Computed values

At the DFT (PBEsol) level, Ti2NbRu in No. 123 shows a formation energy per atom of -0.34 eV per atom.